When Al3Cu2 in #164 is calculated with PBEsol on rescaled r²SCAN geometries (remark: not checked against measurements), the ballistic conductance per cross-sectional area of the bulk crystal for [1-100] transport at room temperature is 0.591 ×10¹⁵ S/m².
We ran PBEsol on HSE06 geometries on the (In(Hf) + Ta(Hf)) complex in m-hafnium oxide (charge -1, spin 1/2, about C1 symmetry, nucleus: Ta with 7 O at 2.01 to 2.23 Å, part of the defect and with the most spin) (remark: transition-metal guests' couplings missed their lab check; much of the isotropic part may be the PAW potential's error; the PAW potential made test molecules' isotropic parts too large; the orbital term is left out, and may be large; the isotropic part lacks core polarization) and found that its Fermi contact term of the ¹⁸¹Ta hyperfine coupling is -252 MHz.
When the (B(C) + Sc(Si)) complex in 4H-silicon carbide in #186 (most stable geometry for each charge state) is calculated with r2SCAN (remark: not checked against measurements), the ΔV_rel (q = -1, E_F = E_V) is 13.5 Å3, the relaxation volume in charge state -1 with the Fermi level at the conduction band minimum is 13.2 Å3, the dΔE_f/dε for (001) in-plane biaxial strain (positive in tension), q = -1, ε_F = 0 at the VBM is -328 meV/%, the strain derivative of the defect formation energy for uniaxial stress along [100] (tensile strain positive), charge state -1, E_F at the VBM, minimum over defect orientations is -181 meV/% and the max. dE_f/dε over orientations (uniaxial stress ∥ [100], tensile ε > 0, q = -1, E_F = E_VBM) is -107 meV/%.
When Al on In's site next to N on O's site in bixbyite In2O3 in Ia-3 (charge 0, C1 symmetry, local vibrational mode: the 3rd highest of 3, in a phonon gap) is calculated with r2SCAN, the angle between ⟨111⟩ and the displacement of the defect Al atom is 18 degrees.
When the reaction HCOOH* → HCO* + OH* on Ru(0001) precovered with 1.3 dmpd per nm² (1.59 nm² cell, dmpd: 2,4-dimethylpentadienyl) is calculated with rev-vdW-DF2 (remark: this method missed its lab check on clean surfaces' barriers; the clean surface's cell may differ in width), the difference in gas-referenced transition-state energy between the covered and clean surfaces (covered − clean) is 0.01 eV.
We ran r2SCAN on the (Si(As) + v(As)) complex in zinc-blende gallium arsenide (Cs-symmetric defect, net charge +2) and found that its ⟨d(Si–Ga)⟩ (defect Si, 4 neighbors, 64-site cell, 1 k-point) is 2.366 Å and its total spin magnetic moment is 0 Bohr magnetons.
We ran r2SCAN on an O vacancy with 2 N in place of 2 O beside it near the interface of amorphous Al2O3 on β-Ga2O3(-201) (interface 1, 1.1 Å deep in β-Ga2O3) (remark: one site in one model; involves a charge at which two N have bonded as N2 or its anion; the defect moves or rebonds away from this site; includes a wider rearrangement of the stack; a broken-symmetry spin state; the same calculation in HSE06 missed its lab check) and found that its ε(+6/+2) − E_VBM(β-Ga2O3) is 0.84 eV and its ε(+4/+2) − E_VBM(β-Ga2O3) is 0.78 eV.
We ran HSE06 on a near-interface P vacancy, HfO2 on In-terminated (001) InP (2.0 Å into the InP from interface 2, the lower cation-terminated (001) face of InP against HfO2, at a site bonded to 4 In) (remark: one site in one model; one charge is only metastable; the defect moves or rebonds away from this site; includes a wider rearrangement of the stack; not converged with the cell's size; this method missed its lab check) and found that its defect level (-3/-4) above E_V of a-HfO2 is 3.77 eV and its trap level (-3/-4) below E_C of a-HfO2 is 1.79 eV.
We ran HSE06 on r²SCAN+rVV10 geometries on Sr/Ta-codoped HfO2 in the antipolar Pbca phase, 6.25 cation% Sr and 12.5 cation% Ta (zero pressure, one Hf26Ta4Sr2O64 SQS) (remark: not checked against measurements) and found that its ΔE vs. Pca2_1 is -7.3 meV per formula unit.
We ran HSE06 on r²SCAN geometries on an O atom (bonded to 2 In and 1 Zn; 2.97 Å from the defect) at an O vacancy (charge 0; the missing O was bonded to 3 In and 1 Zn; nearest metals In at 2.0 Å, In at 2.1 Å, Zn at 2.5 Å, In at 2.7 Å and Zn at 2.9 Å) in In-Ga-Zn oxide (amorphous, 3:1:1 metal atomic ratio) (remark: such values missed their lab check; a learned potential made the glass; it may ionize in a larger cell) and found that its ¹⁷O quadrupolar coupling constant C_Q is 4.68 MHz.
When the gas-phase ligand exchange Rh(hfac)(CO)2 + SiH2Cl2 → RhH(CO)2 + SiHCl2OC(CF3)(CHC(CF3)(O)) (hfac: hexafluoroacetylacetonate) is calculated with transition-state theory with Eckart tunneling on PW6B95-D3(BJ)//ωB97X-D3(BJ) (remark: not checked against measurements), the base-10 logarithm of the limiting high-pressure rate constant k_∞ in cm³ molecule⁻¹ s⁻¹ at 100 °C is -27.2, the base-10 logarithm of the limiting high-pressure rate constant k_∞ in cm³ molecule⁻¹ s⁻¹ at 200 °C is -24.8, the base-10 logarithm of the limiting high-pressure rate constant k_∞ in cm³ molecule⁻¹ s⁻¹ at 300 °C is -23.2 and the base-10 logarithm of the limiting high-pressure rate constant k_∞ in cm³ molecule⁻¹ s⁻¹ at 400 °C is -22.1.
We ran HSE06 on the (Si(Hf) + W(Hf)) complex in ordered Hf0.5Zr0.5O2 in #7 (polar orthorhombic phase, Hf and Zr in alternate (001) planes, charge 0, spin 1, about C1 symmetry, nucleus: Zr with 7 O at 2.06 to 2.26 Å, 3.35 Å from the atom with the most spin) (remark: not checked against measurements) and found that its ⁹¹Zr quadrupole coupling constant C_Q is -18.9 MHz and its EFG asymmetry parameter η is 0.82.
We ran binary-encounter-Bethe (BEB) theory on G0W0 levels//ωB97X-D3(BJ) on gaseous As(vinyl)2 (name: divinylarsenic) (remark: this method missed its lab check) and found that its maximum total electron ionization cross section σ_max is 14.9 Å².
We ran LAK ΔSCF on r²SCAN geometries on an N atom (bonded to 6 Ti at 2.09 to 2.14 Å; 3.1 Å from the defect's centre; 4.3 Å into the electrode from the electrode's outer plane) at an N vacancy (4.3 Å into the electrode from the electrode's outer plane) in a stack of (010)-oriented monoclinic ZrO2 between two (001)-oriented TiN electrodes with O added at an areal density of 5.5 nm⁻² (remark: atoms' shifts narrowly missed their lab check; one small model of the interface) and found that its E_B(N 1s, with defect) − E_B(N 1s, same atom without defect) is 0.13 eV.
We ran r2SCAN on interstitially incorporated Pd in amorphous Ta75Si25 (initially placed in the largest voids and relaxed, averaged over sites) (remark: not checked against measurements; a learned potential made the glass) and found that its E_sol (ref. bulk Pd) is 0.66 eV.
We ran HSE06 on a vacancy of Ge next to a vacancy of Ge in diamond-cubic Ge in Fd-3m (in its lowest form at each charge) (remark: the spin is unsure) and found that its Fermi level above E_V at which the stable charge state changes between 0 and -2, for a hydrostatic volume change of -1.5% is 0.171 eV, its Fermi level above E_V at which the stable charge state changes between 0 and -2, for a hydrostatic volume change of +1.5% is 0.187 eV, its defect level (0/-2) above E_v with -2% biaxial strain in the (001) plane, in the energetically preferred orientation is 0.086 eV, its defect level (0/-2) above E_v with +2% biaxial strain in the (001) plane, in the energetically preferred orientation is 0.028 eV, its (0/-2) charge transition level above the VBM at -1% strain under uniaxial stress along [110], most favorable defect orientation is 0.129 eV and its (0/-2) charge transition level above the VBM at +1% strain under uniaxial stress along [110], most favorable defect orientation is 0.152 eV.
We ran HSE06 + transition-state theory with a kT/h prefactor on an O vacancy near the interface of monoclinic-phase HfO2(001) on an amorphous SiO2 layer (6.0 Å into the amorphous SiO2 from interface 1, total charge 0, reaction: Si-Si + HF → Si-F + H-Si) (remark: one path at one site in one model; not checked against measurements) and found that its common logarithm of the forward rate coefficient in s⁻¹, with zero-point correction, at 125 °C is -9.5, its common logarithm of the forward rate coefficient in s⁻¹, with zero-point correction, at 400 °C is -0.1, its log10 of the reverse-reaction rate per second with zero-point vibrational energy correction, 125 °C is -21.9 and its log10 of the reverse-reaction rate per second with zero-point vibrational energy correction, 400 °C is -7.4.
We ran rev-vdW-DF2 on atomic H coadsorbed with 5.0 preadsorbed CH3C per nm² on Ir(111) (slab area 1.61 × 10⁻¹⁴ cm² per cell) (remark: this method missed its lab check on clean surfaces; the clean surface's cell may differ in width) and found that its adsorption energy difference from the bare surface (positive if weaker) is 0.05 eV.
We ran ωB97M-V//ωB97X-D3(BJ) on the vapor-phase conversion of SiH3F and BH3 into SiH4 and BH2F by exchange of ligands (remark: not checked against measurements) and found that its ΔH_rxn at 298 K is -25.8 kJ/mol, its molar Gibbs energy change on reaction at 100 °C and a pressure of 1 bar is -25.9 kJ/mol, its molar Gibbs energy change on reaction at 200 °C and a pressure of 1 bar is -25.8 kJ/mol, its molar Gibbs energy change on reaction at 300 °C and a pressure of 1 bar is -25.7 kJ/mol and its molar Gibbs energy change on reaction at 400 °C and a pressure of 1 bar is -25.5 kJ/mol.
When Rh(C2H4)2 adsorbed on (110)-oriented, Al/Rh-terminated RhAl after prior adsorption of 5.9 AlCl per nm² (slab area 1.01 × 10⁻¹⁴ cm² per cell) is calculated with rev-vdW-DF2, the sum of net atomic Bader charges over the adsorbate is -1.24 e, the work function change upon adsorption, ΔΦ is 0.06 eV and the ω_max of the adsorbate (harmonic) is 3144 1/cm.
We ran r²SCAN+rVV10 on a shorted capacitor of polar (Pca21) HfO2 (001) between Ti-ended TiN(111) electrodes (8 cation planes thick, rock-salt TiN strained to fit the film, abrupt single-domain model, polarization counted from cubic fluorite, with 1 O added for each outermost cation at its top interface, at the top electrode) (remark: this method missed its lab check; includes any change in the interface's bonding) and found that its switching-induced shift of the electron injection barrier (P away from minus toward the electrode) is 0.72 eV and its effective screening length is 0.062 Å.
When the (Bi(Si) + Se(Si)) complex in c-silicon (spin-polarized, total moment 0 μB at charge state +1 and 1 μB at charge state 0) is calculated with r2SCAN (remark: it has rearranged away from the named sites; such barriers missed their lab check, and real ones can be far lower), the Marcus electron-capture barrier, q = +1 is 0.04 eV and the Marcus barrier for valence-band hole capture by the 0 charge state is 2.41 eV.
We ran rev-vdW-DF2 on an ordered monolayer of the phosphonic acid C8H19O3P (R-PO(OH)2 → RPO3* + H2, R = octyl) on bare Ni(111) (4.81 molecules per nm², 1 per cell) (remark: this kind of calculation missed its lab check; such tilts were far too large) and found that its θ_tilt of the chains (vs surface normal) is 37 degrees.
When gaseous Sn(dmae)2 (name: bis(2-dimethylaminoethoxo)tin) is calculated with binary-encounter-Bethe (BEB) theory on G0W0 levels//ωB97X-D3(BJ) (remark: not checked against measurements), the energy of the electron-impact ionisation cross-section maximum is 74 eV.
We ran HSE06-D3(BJ)//r²SCAN+rVV10 on the ligand transfer F* + SiCl(CH3)3 → Cl* + SiF(CH3)3, which hands Cl to a top Sc atom (originally bonded to 5 F) on ScF3(100) at its fivefold site (1.62 nm² cell) (remark: not checked against measurements) and found that its adsorption energy of the reactant in the initial state, negative when bound is -1.07 eV, its reaction energy at infinite separation of both reactants and products is -0.26 eV, its reaction energy from the separated reactants to the adsorbed products, before desorption is -1.19 eV and its desorption energy (E_des) of the gas-phase product is 0.93 eV.
We ran DD-RSH-CAM on Si on O's site in ferroelectric LiNbO3 in R3c and found that its double acceptor level (-/2-) below E_c is 0.33 eV.
We ran LAK ΔSCF on r²SCAN geometries on an In atom (with a share of the trapped electrons; neighbours O at 2.18, 2.22, 2.37 and 2.41 Å; nearest metal Zn at 2.70 Å; 1.45 Å from the defect) at an O vacancy with one H 3.0 Å away (charge -1; as H on metal; the missing O was bonded to 1 In and 2 Zn; the metals nearest to the vacant site are In at 1.5 Å, Zn at 1.7 Å, Zn at 2.6 Å, Ga at 3.1 Å and Zn at 3.1 Å) in amorphous In-Ga-Zn oxide (In:Ga:Zn = 1:1:4) (remark: not checked against measurements; a learned potential made the glass; metals trap two of the electrons, and in HSE06 such forms are almost never as stable as charge +1; without the cell's charged background, about 0.2 eV higher per unit of positive charge) and found that its In 3d XPS binding energy shift vs. the mean over In atoms in the defect-free film is -0.19 eV.
We ran transition-state theory with Eckart tunneling on CCSD(T)//ωB97X-D3(BJ) on the gas-phase ligand exchange MoCl4 + GeH4 → MoHCl3 + GeH3Cl (remark: not checked against measurements; its basis overbinds saddles with such heavy atoms, so the barrier is probably too low) and found that its base-10 logarithm of the limiting high-pressure rate constant k_∞ in cm³ molecule⁻¹ s⁻¹ at 100 °C is -28.1, its base-10 logarithm of the limiting high-pressure rate constant k_∞ in cm³ molecule⁻¹ s⁻¹ at 200 °C is -24.9, its base-10 logarithm of the limiting high-pressure rate constant k_∞ in cm³ molecule⁻¹ s⁻¹ at 300 °C is -22.7 and its base-10 logarithm of the limiting high-pressure rate constant k_∞ in cm³ molecule⁻¹ s⁻¹ at 400 °C is -21.2.
We ran B2GP-PLYP-D3(BJ)//ωB97X-D3(BJ) on gaseous Fe(C2Me2)(CO)4 (name: (2-butyne)tetracarbonyliron) (remark: not checked against measurements; the double hybrid and the other functionals disagree) and found that its vertical ionisation energy (VIE) is 9.01 eV and its adiabatic ionization energy is 8.44 eV.
When a Ga atom (bonded to 5 O at 1.87 to 2.20 Å) in In-Ga-Zn oxide (amorphous, 1:4:1 metal atomic ratio) (quenched sample no. 8, free of defects) is calculated with LAK on r²SCAN geometries (remark: such values missed their lab check; a learned potential made the glass), the quadrupole interaction constant C_Q of the ⁷¹Ga nucleus is 22.4 MHz.
We ran TASK on r²SCAN+rVV10 geometries on a shorted capacitor of polar (Pca21) ZrO2 (111) between Ru(0001) electrodes (6 cation planes thick, hcp Ru strained to fit the film, abrupt single-domain model, polarization counted from cubic fluorite, with 1/2 N added for each outermost cation at its top interface, at the top electrode) (remark: the same calculation in r2SCAN+rVV10 missed its lab check; includes any change in the interface's bonding) and found that its switching-induced shift of the electron injection barrier (P away from minus toward the electrode) is -0.12 eV.
When gaseous ScMe (name: methylscandium) is calculated with binary-encounter-Bethe (BEB) theory on G0W0 levels//ωB97X-D3(BJ) (remark: not checked against measurements; spin-contaminated), the total electron-impact ionization cross section at 8 eV is 0.885 Å², the total electron-impact ionization cross section at 10 eV is 1.82 Å², the total electron-impact ionization cross section at 12 eV is 2.77 Å², the total electron-impact ionization cross section at 15 eV is 4.09 Å², the total electron-impact ionization cross section at 20 eV is 5.94 Å² and the total electron-impact ionization cross section at 30 eV is 7.97 Å².